{"formula": "tetragonal MoTiC", "sg": "I41md, no. 109", "case": "W dopant on a Mo site (W_Mo), 1 of 10 replaced", "xc": "HSE06 hybrid DFT", "average DOS within approximately ±0.4 eV of the Fermi level [states/eV per atom]": 0.463}
{"formula": "monoclinic BiInAu", "sg": "C2/m, no. 12", "case": "Sn dopant on a Bi site (Sn_Bi), 1 of 8 replaced", "xc": "BLYP", "average DOS within approximately ±0.4 eV of the Fermi level [states/eV per atom]": 0.390}
{"formula": "monoclinic GaIn3Pt2Ca2", "sg": "Cm, no. 8", "case": "Hf dopant on a Ca site (Hf_Ca) (next to 3 Ga, 7 In and 3 Pt), 1 of 8 replaced", "xc": "DFT (PBEsol)", "average DOS within approximately ±0.4 eV of the Fermi level [states/eV per atom]": 0.424}
{"formula": "SrNiSnSi", "sg": "Pm", "xc": "AM05", "average DOS within approximately ±0.4 eV of the Fermi level [states/eV per atom]": 0.471}
{"formula": "rhombohedral TiHf5N6", "sg": "R32, no. 155", "case": "neutral missing Hf atom (v_Hf) (site 2 of 2), supercell of 48 atoms", "xc": "rev-vdW-DF2", "average DOS within approximately ±0.4 eV of the Fermi level [states/eV per atom]": 0.283}
{"formula": "orthorhombic AuV12Si3", "sg": "Pmmm, no. 47", "xc": "SG4", "average DOS within approximately ±0.4 eV of the Fermi level [states/eV per atom]": 1.212}
{"formula": "tetragonal Ga3V5", "sg": "I-4m2, no. 119", "case": "neutral missing vanadium atom (Va_V) (next to 6 Ga and 6 V), supercell of 32 atoms", "xc": "DFT (PBEsol)", "average DOS within approximately ±0.4 eV of the Fermi level [states/eV per atom]": 0.789}
{"formula": "alpha-MoB2", "sg": "P6/mmm", "case": "Gd substituting for Mo, 1 in 8", "xc": "HSE03", "average DOS within approximately ±0.4 eV of the Fermi level [states/eV per atom]": 0.375, "DOS spin polarization near EF [%]": -1.30, "net spin magnetic moment per cell [Bohr magnetons]": 6.452, "largest local spin magnetic moment μ_spin [Bohr magnetons]": 6.946}
{"formula": "trigonal MoVC", "sg": "P3m1, no. 156", "case": "neutral missing vanadium atom (Va_V), supercell of 27 atoms", "xc": "r²SCAN+SOC", "average DOS within approximately ±0.4 eV of the Fermi level [states/eV per atom]": 0.548}
{"formula": "tetragonal Pd9ZrCa2", "sg": "P4/mmm, no. 123", "xc": "DFT (PBEsol)", "average DOS within approximately ±0.4 eV of the Fermi level [states/eV per atom]": 0.690}
{"formula": "cubic RuTa3", "sg": "Pm-3n, no. 223", "xc": "r²SCAN-L", "average DOS within approximately ±0.4 eV of the Fermi level [states/eV per atom]": 0.626}
{"formula": "TaMnNi14", "sg": "P4/mmm", "case": "neutral N interstitial, 32-atom cell", "xc": "HLE17", "average DOS within approximately ±0.4 eV of the Fermi level [states/eV per atom]": 1.028, "DOS spin polarization near EF [%]": -53.16, "net spin magnetic moment per cell [Bohr magnetons]": 16.44, "largest local spin magnetic moment μ_spin [Bohr magnetons]": 3.951}
{"formula": "monoclinic Cu3Pt2", "sg": "Pm, no. 6", "case": "neutral interstitial N (N_i), supercell of 30 atoms", "xc": "DFT (PBEsol)", "average DOS within approximately ±0.4 eV of the Fermi level [states/eV per atom]": 0.562}
{"formula": "RuRhPtAl3", "sg": "Amm2", "case": "neutral Rh-on-Pt antisite, 24-atom cell", "xc": "r²SCAN-L", "average DOS within approximately ±0.4 eV of the Fermi level [states/eV per atom]": 0.215}
{"formula": "trigonal Al5NiSc3", "sg": "P31m, no. 157", "xc": "HISS", "average DOS within approximately ±0.4 eV of the Fermi level [states/eV per atom]": 0.237}
{"formula": "tetragonal Bi9La2Sr", "sg": "P4/mmm, no. 123", "xc": "DFT-LDA", "average DOS within approximately ±0.4 eV of the Fermi level [states/eV per atom]": 0.573}